HCl-induced Hf–N bond rupture in the oxidized hafnium nitride surface model Hf(OH)3-NH2 under aqueous conditions, route starting with metal binding of the new group, in 1 M pre-associated etchant with 3 extra explicit solvent waters by PBE0-D3(BJ)/SMD//B3LYP-D4 (remark: this method missed its lab check; the metal has fewer neighbors than in many solids, so may react far more easily than its film; the metal may hold too few waters; ωB97M-V's barriers on metals are below measured ones) → Gibbs energy of activation at 25 °C taken as the largest increase from the reactants or any preceding minimum 57.8 kJ/mol, log10 of the per-bond transition state theory rate in s⁻¹ at 25 °C with 1 M preformed etchant complex 2.7
Co(acac)2/SiH3N(CH3)2 thermal ALD process for CoSi2 on Si-terminated CoSi2(111), doses: 10 Pa for 2 s then 100 Pa for 10 s, with 5 s purges, acac: acetylacetonate by a mean-field microkinetic model on RPBE//rev-vdW-DF2 (worse than guessing on published processes) (remark: this model missed its lab check; growth from the precursor alone may be false; the model has no sink for the precursor's carbon, so any that stays limits growth; saturation is unsure, as dense layers rebuild the surface; no growth of CoSi2; that may be false, as this functional puts deposition too far uphill) → net GPC (Co, 100 °C) 0.00 atoms/nm², net GPC (Si, 100 °C) 0.00 atoms/nm², net GPC (Co, 200 °C) 0.00 atoms/nm², net GPC (Si, 200 °C) 0.00 atoms/nm², net GPC (Co, 300 °C) 0.00 atoms/nm², net GPC (Si, 300 °C) 0.00 atoms/nm²
Ca-deficient CaTiO3 perovskite (1 Ca vacancy and 2 H on interstitial sites per 8 f.u.), lowest-energy configuration found, zero stress, space group P1 by DD-PBE0 on r2SCAN+rVV10 geometries (remark: not checked against measurements) → theoretical VBM–CBM gap 4.05 eV
bare Ru(0001) vs. methylated a-SiO2 as a SiOCH model (2.8 nm⁻² Si-CH3, 1.4 nm⁻² OH), initial uptake of (1,3-cyclohexadiene)(p-cymene)ruthenium after the inhibitor bis(dimethylamino)dimethylsilane (100 Pa; a layer with a one-molecule gap in each cell wherever it stays, which leaves SiOCH with none), precursor gas at 10 Pa by transition-state theory on rev-vdW-DF2//r2SCAN+rVV10 (no better than guessing on published processes) (remark: this method missed its lab check on sticking probabilities; first steps on ideal surfaces, not a film's selectivity; one patch of a glass that a learned potential made; the limits are for a further step that takes 1 s or no time; the slab may have a lower form; this approach missed its lab check on selectivity; uptake on Ru(0001) is rough; uptake on SiOCH may be too low) → lower bound on the base-10 logarithm of the uptake rate on Ru(0001) relative to SiOCH at 150 °C 4.1, lower bound on the base-10 logarithm of the uptake rate on Ru(0001) relative to SiOCH at 250 °C 3.5, lower bound on the base-10 logarithm of the uptake rate on Ru(0001) relative to SiOCH at 350 °C 3.1, upper end of the range of log10(rate on Ru(0001) / rate on SiOCH) for uptake at 150 °C 10.3, upper end of the range of log10(rate on Ru(0001) / rate on SiOCH) for uptake at 250 °C 11.1, upper end of the range of log10(rate on Ru(0001) / rate on SiOCH) for uptake at 350 °C 11.6
atomic O adsorbed on Ru(0001) precovered with 0.6 cymene per nm², 1.59 nm² cell, cymene: p-cymene by r2SCAN+rVV10//rev-vdW-DF2 (remark: the same calculation in rev-vdW-DF2 missed its lab check on clean surfaces) → formation energy (reference species: H2O(g), H2(g)) -0.79 eV
polar o-ZrO2 with 6.25% of the cations replaced by Al and 1.56% of the O sites left vacant as compensation, on a (001) polar-phase template at -3% epitaxial strain, in its own energetically favored orientation, one Zr30Al2O63 quasirandom configuration by LDA (remark: not checked against measurements) → theoretical VBM–CBM gap (counting any defect levels) 3.58 eV
gaseous RhClBr2⁻, quartet, anion of: dibromochlororhodium by ωB97X-D3(BJ) (remark: a ground state's spin is unsure) → harmonic normal-mode frequency no. 1 of 6 counted from the lowest 51 cm^-1, harmonic normal-mode frequency no. 2 of 6 counted from the lowest 65 cm^-1, harmonic normal-mode frequency no. 3 of 6 counted from the lowest 70 cm^-1, harmonic normal-mode frequency no. 4 of 6 counted from the lowest 205 cm^-1, harmonic normal-mode frequency no. 5 of 6 counted from the lowest 243 cm^-1, harmonic normal-mode frequency no. 6 of 6 counted from the lowest 317 cm^-1
Rh(111) (fcc)/RhAl(110) (CsCl-type) contact, stack given from the bottom up, 10/5 in-plane cell matching, maximum strain 2.4%, parallel close-packed rows by r2SCAN (remark: an idealized interface) → net sheet charge density of the lower Rh (Bader partitioning) -4.9 e/nm², net Bader charge per unit area of the upper RhAl 4.9 e/nm²
an O vacancy near the interface of amorphous SiO2 on amorphous InGaZnO4 (model 2), 4.4 Å into the amorphous InGaZnO4 from interface 2, at a site bonded to 1 Ga + 1 In + 1 Zn by HISS (remark: one site in one model; a metastable level in HSE06; the glass itself may hold the carrier; a nearby site is lower; a lower state of another sort isn't counted; the same calculation in HSE06 missed its lab check) → Et − Ev (+1/0), a-InGaZnO4 2.88 eV
Al(N(CH3)2)2Cl adsorbed on Al/Rh-terminated RhAl(110) by detailed balance with unit sticking on rev-vdW-DF2 (remark: this method missed its lab check on binding energies) → log10 of the desorption rate constant in s⁻¹ at 200 °C -8.8, log10 of the desorption rate constant in s⁻¹ at 300 °C -3.9, log10 of the desorption rate constant in s⁻¹ at 400 °C -0.4
InGaZnO4 (amorphous, low density, 5.53 g/cm³), O atom (bonded to 2 In and 2 Zn; 3.95 Å from the defect) at interstitial H (charge -1; as a hydroxyl; nearest metals Zn at 2.4 Å, Zn at 2.5 Å, Zn at 2.6 Å, In at 3.3 Å and Ga at 3.4 Å) by r2SCAN (remark: not checked against measurements; a learned potential made the glass; it may ionize in a larger cell; metals trap two of the electrons, and in HSE06 such forms are almost never as stable as charge +1; includes a lasting rearrangement of the glass; without the cell's charged background, about 0.2 eV higher per unit of positive charge; with the core hole its sign may differ) → O 1s BE shift (initial state only) vs. mean O BE of the defect-free film 0.12 eV, initial-state chemical shift of the O 1s XPS binding energy from the same atom's defect-free value -0.07 eV
clean C54-TiSi2(001), reaction butanal → C4H7O* + H* (by C-H scission), 1.57 nm² of surface per supercell by optB88-vdW//r2SCAN+rVV10 (remark: r2SCAN+rVV10 missed its lab check on barriers; other bonds change too; the slab has a lower form) → ETS relative to the separated reactants -1.53 eV
gas-phase reaction HfCpCl3 + SiH(OSiH3)3 → HfHCpCl2 + SiCl(OSiH3)3, second reactant: a molecular model of a hydride; surface modeled: silica by transition-state theory with Eckart tunneling on r2SCAN-D4//ωB97X-D3(BJ) (remark: not checked against measurements; another of the model's groups binds in the highest saddle, which may lie too low) → log10 k at 100 °C (high-pressure limit, k in cm³ molecule⁻¹ s⁻¹) -28.5, log10 k at 200 °C (high-pressure limit, k in cm³ molecule⁻¹ s⁻¹) -26.3, log10 k at 300 °C (high-pressure limit, k in cm³ molecule⁻¹ s⁻¹) -24.7, log10 k at 400 °C (high-pressure limit, k in cm³ molecule⁻¹ s⁻¹) -23.6
amorphous 4:2:3 indium-gallium-zinc oxide, Ga atom (bonded to 4 O; 2.83 Å from the defect) at interstitial H (charge -1; as H on metal; nearest metals Ga at 1.8 Å, In at 1.8 Å, Zn at 2.5 Å, In at 2.8 Å and Ga at 2.8 Å) by HSE06 on r2SCAN geometries (remark: such values missed their lab check; a learned potential made the glass; usually not the lowest form at this charge) → ⁷¹Ga quadrupolar coupling constant C_Q 15.1 MHz
clean W(110), reaction HfCp(NMe2)3 → C11H22HfN3* + H* (by C-H scission; HfCp(NMe2)3 = (cyclopentadienyl)tris(dimethylamido)hafnium) at a full inhibitor layer of benzaldehyde (bound by benzaldehyde → C7H5O* + ½ H2; 2.0 per nm²), 1.48 nm² of surface per supercell by r2SCAN+rVV10 (remark: an unconfirmed saddle) → Bader charge of the reacting W atom at the transition state 0.14 e, Bader charge of the reacting C atom at the transition state 0.47 e, Bader charge of the reacting H atom at the transition state -0.30 e
vapor-phase elimination of atomic O from WOF4(AsH3) to give WF4(AsH3) by PBE0-D3(BJ)//ωB97X-D3(BJ) (remark: not checked against measurements) → bond dissociation energy (BDE) at 0 K 7.00 eV
V_O + N near the interface of a-HfO2 on a-In3GaZn2O8, a-HfO2 side of interface 1, d = 0.1 Å by HSE06 (remark: one site in one model) → net spin magnetic moment in charge state 0 1 μB, shortest interatomic distance from the N atom to a bonded neighbour, Zn, charge state 0 1.933 Å, partial charge of the nitrogen atom from intrinsic atomic orbitals, charge state 0 -0.87 e, peak single-atom spin from Hirshfeld population analysis, on N, in the 0 charge state 0.71 μB
Ru_3 adsorbed on F-covered α-cristobalite SiO2(101) (4.9 F/nm²), most stable configuration found, no reaction with the surface by r2SCAN+rVV10 (remark: this method missed its lab check; rests on an intact structure that is metastable against reacting with the surface) → average adatom–adatom binding energy per atom of the cluster, isolated-adatom reference (positive = attractive) 2.09 eV, E_(N−1) + E1 − EN (adsorbed clusters and isolated adatom) 4.02 eV, E_f/atom, referenced to the bulk metal 4.06 eV, Eb = (E_slab + n E_atom − E_cluster/slab)/n 2.61 eV
H-precovered 4H-SiC(000-1) surface with bilayer steps, bare only where the reaction needs open sites, reaction F* + H* → HF(g) (recombinative desorption) at an atom of a step's edge and a top atom bonded to it (Si-F and C-H), slab model with a 2.62 nm² lateral cell by r2SCAN+rVV10 → zero-point energy correction to the reaction energy to the separated products -0.12 eV
MoN in Pnma, Ni migration by the vacancy mechanism, on Mo's site, paired with a vacancy of Mo, axes b < c < a by optB86b-vdW on r2SCAN geometries (remark: not checked against measurements; the perfect host can distort, which makes this less sure) → binding energy of the solute–vacancy pair (positive values mean binding) 0.38 eV
Si(OH)3(OS(O)2(OH)) → Si(OH)3(OP(O)(OH)2) step in water (H3PO4 consumed, H2SO4 produced), 1 M undissociated species in pure water, implicit solvent only by r2SCAN-D4/SMD//B3LYP-D4 (remark: checked against only a few measurements) → Gibbs free energy of reaction at 25 °C -6.7 kJ/mol
TiN in Fm-3m by r2SCAN → average Bader charge of Ti 1.83 e, average Bader charge of N -1.83 e
monoclinic zirconium dioxide, S_O defect, O site, CN = 3 (Zr), d_avg = 2.09 Å, M = 0 μB (q = +2), 1 μB (q = +1) by HISS + one-dimensional multiphonon theory with HSE06 coupling (remark: it has rearranged away from the named sites; a lower electronic state was found; one charge is never the lowest (negative U); other routes probably dominate; such values missed their lab check badly, and real capture can be far faster) → σn (direct multiphonon, 300 K, q = +2) 5.3e-16 cm²
gaseous Ru(EtCp)Me(CO)2, name: dicarbonyl(ethylcyclopentadienyl)(methyl)ruthenium by ωB97M-V//ωB97X-D3(BJ) (remark: not checked against measurements) → IP_vert 8.09 eV, adiabatic IP 7.56 eV, AEA 0.05 eV, first VDE of the corresponding monoanion 0.91 eV
amorphous 1:3:6 indium-gallium-zinc oxide, O vacancy (charge +1; the missing O was bonded to 2 Ga and 1 Zn; nearest metals Ga at 1.7 Å, Ga at 1.8 Å, Zn at 2.6 Å, Zn at 3.2 Å and Ga at 3.3 Å) by HSE06 on r2SCAN geometries (remark: not checked against measurements; a learned potential made the glass; this form is never the stable one in HSE06) → In, Ga and H hyperfine-induced ESR width (SD of the full spectrum about its centre) 44.7 mT, standard deviation of the complete electron paramagnetic resonance line shape from hyperfine coupling to all indium, gallium and hydrogen nuclei but the single largest contributor 29.1 mT, fractional spin participation ratio in a supercell of approximately 150 atoms 0.050
(100) slab in vacuum with 8 cation layers cleaved from bulk rock-salt MgO (space group Fm-3m), 2 by 2 cell, each surface having taken up 2 NH3 for every 35 Å² by r2SCAN+rVV10 (remark: not checked against measurements) → cation Bader charge averaged over cation layer 1 on both sides (layer 1 = outermost) 1.67 e, cation Bader charge averaged over cation layer 2 on both sides (layer 1 = outermost) 1.67 e, cation Bader charge averaged over cation layer 3 on both sides (layer 1 = outermost) 1.67 e, cation Bader charge averaged over cation layer 4 on both sides (layer 1 = outermost) 1.67 e
polar orthorhombic (Pca21) HfO2 with Ce on 9.38% of the cation sites, stress-free, one quasi-random Hf29Ce3O64 cell, uniform polarization reversal with oxygen crossing the cation planes, through Pbcm by LDA (remark: the same calculation in r2SCAN+rVV10 missed its lab check; real films switch at far lower fields) → Ec (intrinsic, max. path slope, forward) 18.2 MV/cm, intrinsic Ec from the steepest slope of the path (backward) 18.0 MV/cm
amorphous In-Ga-Zn oxide (In:Ga:Zn = 1:1:2), O atom (neighbours Ga at 1.88 Å (which has 4 O), Zn at 1.88 Å (3 O), Zn at 2.02 Å (4 O); 3.17 Å from the defect) at an O vacancy (charge +1; the missing O was bonded to 3 In and 1 Zn; nearest metals In at 2.0 Å, Zn at 2.0 Å, In at 2.4 Å, In at 2.8 Å and Zn at 3.7 Å) by LAK on r2SCAN geometries (remark: a learned potential made the glass; this form is never the stable one in HSE06) → s-channel spin population in the atom's projector augmented-wave sphere 0.006 electrons, p-orbital spin population in the atom's PAW sphere 0.052 electrons
cyclo[C(CH3)CH2CH2CH2CH] adsorbed on Ir(111) by detailed balance with unit sticking on optB88-vdW//rev-vdW-DF2 (remark: the same calculation in rev-vdW-DF2 missed its lab check on binding energies) → log10 of the desorption rate constant in s⁻¹ at 200 °C 3.7, log10 of the desorption rate constant in s⁻¹ at 300 °C 6.3, log10 of the desorption rate constant in s⁻¹ at 400 °C 8.1
clean Mo(110), C atom (in C10H9ClHf; bonded to 2 C and Hf, and to 2 Mo of the surface) of reacted HfCp2Cl2 (split into C10H9ClHf (on Mo), H (on Mo) and Cl (on Mo)), at a coverage of 0.89/nm² by r2SCAN ΔSCF on r2SCAN+rVV10 geometries (remark: its lab check passed, but had no case like this; other products may be lower) → EB(C 1s) (EF = 0, calibrated to one experimental line) 284.17 eV
reaction (EtCp)* → cyclo[C(CHCH3)CHCHCHCH]* + H* on Ni-terminated δ-Ni2Si(100) (axes b < a < c) by rev-vdW-DF2 (remark: not checked against measurements) → ΔE_rxn (species adsorbed separately) -0.07 eV
clean Ta(110), ordered monolayer of the phosphonic acid C8H19O3P (R-PO(OH)2 → RPO3H* + ½ H2, R = octyl), 3.72 × 10¹⁴ molecules/cm², 2 per cell by rev-vdW-DF2 → number of gauche dihedrals in the tail chains 0 per cell, mean number of adsorbate–substrate bonds 2 per molecule, mean bond length between adsorbate O and surface Ta 2.14 Å